DFT results

r2SCAN meta-GGA run on SrCu2Ge (P63/mmc) finished: hyperbolic spectral bandwidth Δ(ħω) = 0.00 eV, interband ε2 averaged over 800–2500 nm = 16
r2SCAN meta-GGA run on Sc2RhCuAl4 (Amm2, No. 38) finished: hyperbolic spectral bandwidth Δ(ħω) = 0.00 eV, interband ε2 averaged over 800–2500 nm = 33
r2SCAN meta-GGA run on Y2ScAlN (P4/mmm, No. 123) finished: hyperbolic spectral bandwidth Δ(ħω) = 0.00 eV, interband ε2 averaged over 800–2500 nm = 7.2
r2SCAN meta-GGA run on NiCu3 (Cmmm) finished: hyperbolic spectral bandwidth Δ(ħω) = 0.00 eV, interband ε2 averaged over 800–2500 nm = 38
r2SCAN meta-GGA run on V4InC3 (P63/mmc, No. 194) finished: hyperbolic spectral bandwidth Δ(ħω) = 0.00 eV, interband ε2 averaged over 800–2500 nm = 37
r2SCAN meta-GGA run on Li8AuCd3 (Cm, No. 8) finished: hyperbolic spectral bandwidth Δ(ħω) = 0.00 eV, interband ε2 averaged over 800–2500 nm = 27
r2SCAN meta-GGA run on LaAu2Sn3 (C2/m, No. 12) finished: hyperbolic spectral bandwidth Δ(ħω) = 0.00 eV, interband ε2 averaged over 800–2500 nm = 48
r2SCAN meta-GGA run on Pt8Ga2Sn (C2/m) finished: hyperbolic spectral bandwidth Δ(ħω) = 0.00 eV, interband ε2 averaged over 800–2500 nm = 43